Crystal & Case & Functional & Remark & Result \\
\hline
amorphous Al$_2$O$_3$ surface with an OH density of 7.2 nm⁻² & reaction WF6 → WF5* + F* at a full inhibitor layer of (dimethylamino)trimethylsilane (bound by SiMe3(NMe2) + H* → SiC3H9* + C2H7N; 2.7 per nm²), simulation cell cross-section 1.11 nm² & r2SCAN+rVV10 & not checked against measurements; one patch of a glass that a learned potential made; the slab has a lower form & E$_{TS}$ relative to the separated reactants 0.74 eV; surface reaction barrier starting from the adsorbed state 1.20 eV; change in transition-state energy due to the inhibitor (inhibited − uninhibited, most favorable site on each) 2.20 eV; reaction energy from the separated reactants to the adsorbed products 0.64 eV \\
bare a-HfO$_2$ & reaction Hf(NMe2)4 → Hf(NMe2)3* + NMe2* (Hf(NMe2)4 = tetrakis(dimethylamido)hafnium) at a full inhibitor layer of aniline (bound by aniline → C6H6N* + H*; 1.7 per nm²), less one molecule per cell,, simulation cell cross-section 1.19 nm² & r2SCAN+rVV10 & not checked against measurements; from a constrained structure, not a true saddle; one patch of a glass that a learned potential made; the constraint may raise the top; the reference layer relaxed to a lower form & E$_{TS}$ relative to the separated reactants -2.22 eV; surface reaction barrier starting from the adsorbed state 1.00 eV; change in transition-state energy due to the inhibitor (inhibited − uninhibited, most favorable site on each) 1.27 eV \\
bare CoSi2(111), ending in a Si-Co-Si trilayer & reaction MoCl5 → MoCl4* + Cl* at a full inhibitor layer of (dimethylamino)trimethylsilane (bound by SiMe3(NMe2) → SiC5H14N* + H*; 2.7 per nm²), 1.10 nm² cell & optB88-vdW//r2SCAN+rVV10 & not checked against measurements; includes a rearrangement of the surface; other bonds change too; the inhibitors move aside, over an unknown barrier; the top may be a constrained point on the way into the layer & E$_{TS}$ relative to the separated reactants -0.62 eV; change in transition-state energy due to the inhibitor (inhibited − uninhibited, most favorable site on each) 1.67 eV \\
bare Ru(0001) & reaction HfCp(NMe2)3 → Hf(C5H5)(NMe2)2* + NMe2* (HfCp(NMe2)3 = (cyclopentadienyl)tris(dimethylamido)hafnium) at a full inhibitor layer of butyl(dimethylamino)dimethylsilane (bound by SiMe2(nBu)(NMe2) → SiC8H20N* + ½ H2; 1.9 per nm²), 1.57 nm² cell & rev-vdW-DF2//r2SCAN+rVV10 & not checked against measurements; the inhibitors move aside, over an unknown barrier & E$_{TS}$ relative to the separated reactants 2.14 eV; surface reaction barrier starting from the adsorbed state 2.81 eV; change in transition-state energy due to the inhibitor (inhibited − uninhibited, most favorable site on each) 3.92 eV \\
clean W(110) surface & reaction [C6H5O]* + Hf(NMe2)4 → NMe2* + [C6H5O]Hf(NMe2)3* (Hf(NMe2)4 = tetrakis(dimethylamido)hafnium) at a full inhibitor layer of phenol (bound by phenol → C6H5O* + ½ H2; 2.7 per nm²), simulation cell cross-section 1.48 nm² & r2SCAN+rVV10 & not checked against measurements; an unconfirmed saddle & E$_{TS}$ relative to the separated reactants 0.28 eV; surface reaction barrier starting from the adsorbed state 1.31 eV \\
amorphous WO3 with 4.1 OH per nm² (a model of tungsten's native oxide) & reaction O-[C5H13O2Si]* + HfCl4 → O-HfCl3* + [C5H13O2Si]Cl at a full inhibitor layer of trimethoxy(propyl)silane (bound by Si(nPr)(OMe)3 + H* → SiC5H13O2* + CH4O; 2.0 per nm²), 1.46 nm² cell & rev-vdW-DF2//r2SCAN+rVV10 & not checked against measurements; from a constrained structure, not a true saddle; one patch of a glass that a learned potential made & E$_{TS}$ relative to the separated reactants 1.67 eV; surface reaction barrier starting from the adsorbed state 2.40 eV \\
clean Cu(111) surface & reaction [C6H6N]* + SiH(NMe2)3 → NMe2* + [C6H6N]SiH(NMe2)2 (SiH(NMe2)3 = tris(dimethylamino)silane) at a full inhibitor layer of aniline (bound by aniline → C6H6N* + ½ H2; 5.4 per nm²), simulation cell cross-section 1.48 nm² & rev-vdW-DF2//r2SCAN+rVV10 & not checked against measurements; a higher saddle may lie on the way; a surface atom is drawn up, over an unknown barrier; an inhibitor lifts off the surface, over an unknown barrier; from a constrained structure, not a true saddle & E$_{TS}$ relative to the separated reactants 1.49 eV; surface reaction barrier starting from the adsorbed state 1.86 eV \\
pristine (100) surface of TiN & reaction Ru(cymene)(chd) → Ru(chd)* + cymene* (Ru(cymene)(chd) = (1,3-cyclohexadiene)(p-cymene)ruthenium) at a full inhibitor layer of butanethiol (bound by BuSH → C4H9S* + ½ H2; 5.6 per nm²), simulation cell cross-section 1.78 nm² & r2SCAN+rVV10 & not checked against measurements; a structure isn't fully relaxed; a surface atom is drawn up, over an unknown barrier; its electronic state is in doubt; the reference layer relaxed to a lower form; the top may be a constrained point on the way into the layer & E$_{TS}$ relative to the separated reactants 8.08 eV; change in transition-state energy due to the inhibitor (inhibited − uninhibited, most favorable site on each) 8.26 eV \\
hydroxylated hexagonal La2O3(0001), with 10.0 OH per nm² & reaction O-H* + HfCl4 → O-HfCl3* + HCl at a full inhibitor layer of aniline (bound by aniline + OH* → C6H6N* + H2O; 3.3 per nm²), less one molecule per cell,, 1.20 nm² cell & ωB97M-V//r2SCAN+rVV10 & not checked against measurements; from a constrained structure, not a true saddle; the slab has a lower form; the surface has many forms, and lower ones may exist; the true top may be higher & E$_{TS}$ relative to the separated reactants -1.27 eV; surface reaction barrier starting from the adsorbed state 0.65 eV; change in transition-state energy due to the inhibitor (inhibited − uninhibited, most favorable site on each) 1.36 eV \\
Si0.5Ge0.5(100), with OH on each dimer's Si and H on its Ge, on alternate sides of the row & reaction MoF6 → MoF6* (in which the surface's Si-Ge bond parts), 1.22 nm² cell & HSE06-D3(BJ)//r2SCAN+rVV10 & r2SCAN+rVV10 missed its lab check on barriers; a spin crossing wasn't calculated; its electronic state is in doubt; one random arrangement of the alloy; the path was followed in a higher electronic state & E$_{TS}$ relative to the separated reactants -0.68 eV \\
clean Pt(111) surface & reaction Ru(EtCp)(NC4H4) → C11H12NRu* + H* (by C-H scission; Ru(EtCp)(NC4H4) = (ethylcyclopentadienyl)(pyrrolyl)ruthenium), simulation cell cross-section 1.07 nm² & rev-vdW-DF2//r2SCAN+rVV10 & r2SCAN+rVV10 missed its lab check on barriers; its electronic state is in doubt & E$_{TS}$ relative to the separated reactants -1.72 eV; largest barrier from a minimum on the path itself 0.95 eV \\
clean Co(0001) surface & reaction [C4H9O3P]H* + MoCl5 → [C4H9O3P]MoCl4* + HCl at a full inhibitor layer of butylphosphonic acid (bound by BuPO3H2 → PC4H10O3* + ½ H2; 5.4 per nm²), less one molecule per cell,, simulation cell cross-section 1.47 nm² & rev-vdW-DF2//r2SCAN+rVV10 & not checked against measurements; the top may be a constrained point on the way into the layer & E$_{TS}$ relative to the separated reactants 0.40 eV \\